Crystal	Symmetry	System	Theory	a-axis length [Å]	Unit-cell edge length c [Å]	Average distance from the impurity site to the 4 nearest atoms [Å]	Change in average atomic volume [%]
rhombohedral Si2CGe	#160	Sb_Ge center, 1 in 7	GGA-PBE	3.408	18.37	2.572	0.844